First-principles data

* CaRhZn in C2/m, Ga substituting for Zn, 1 in 12: r2SCAN+D3(BJ) (remark: doubtful: it includes the strain energy of another functional's geometry) ΔE_sub -0.6 eV
* rhombohedral LiFePb₂O₆ in R3, no. 146, neutral antisite Pb on the Fe sublattice (Pb_Fe), calculated in a cell of 40 atoms: MS0 density of states N(E) averaged over approximately EF ± 0.4 eV 0.107 states/eV per atom, spin polarization near the Fermi level -32.61 %, net spin magnetic moment per cell 2.942 μ_B, maximum local spin moment 0.998 μ_B
* tetragonal V₃Rh₂Pt(110) surface in P4/mmm, no. 123, thickness t = 5.7 Å: DFT-PBEsol surface energy per unit area 2.9 J/m^2
* tetragonal TaVSi₂AsP in P4mm, no. 99: r2SCAN+SOC (remark: doubtful: it includes the strain energy of another functional's geometry) ΔH_mix relative to TaVSi₂As₂ (P4mm) and TaVSi₂P₂ (P4mm) 27.88 meV per atom
* rhombohedral CdGa₄Bi₄S(010) surface in R3m, no. 160, thickness t = 6.6 Å: hybrid DFT (HSE06) calculated direct gap Eg,dir 0.970 eV
* cubic Ti₆PdSb in Pm3̄, no. 200: r2SCAN+SOC density of states N(E) averaged over approximately EF ± 0.4 eV 1.064 states/eV per atom
* tetragonal Fe₅Al₄Si in P4/mmm, no. 123, neutral antisite Si on the Al sublattice (Si_Al) (8-fold site), calculated in a cell of 40 atoms: DFT-PBEsol average outward displacement of the defect's nearest neighbors -0.069 Å, maximum displacement of a host atom from its unrelaxed position 0.072 Å
* orthorhombic BaInSb in Pnma, no. 62, substitutional Ge on the Sb site (Ge_Sb), substituted fraction x = 1/8: DFT (r2SCAN) unit-cell parameter a 8.385 Å, lattice constant b 5.170 Å, lattice parameter c 10.08 Å, ⟨dNN⟩ (dopant site, 2-fold coordination) 2.740 Å, relative variation of the volume per atom -1.827 %
* orthorhombic IrPTe(001) surface in Pbca, no. 61, thickness t = 18.3 Å: rev-vdW-DF2 valence band maximum below the vacuum level 5.1 eV
* cubic TaTcIrAl(110) surface in F4̄3m, no. 216, thickness t = 8.7 Å: PET-OMat-S (machine-learned potential) surface energy per unit area 2.6 J/m^2
* monoclinic La₃IrPt in C2/m, no. 12, substitutional Fe on the Pt site (Fe_Pt), substituted fraction x = 1/6: hybrid DFT (HSE06) density of states N(E) averaged over approximately EF ± 0.4 eV 0.568 states/eV per atom
* trigonal Ir₂CoAl(112̄0) surface in P3m1, no. 156, thickness t = 8.1 Å: DFT (r2SCAN) (remark: doubtful) surface energy per unit area 2.4 J/m^2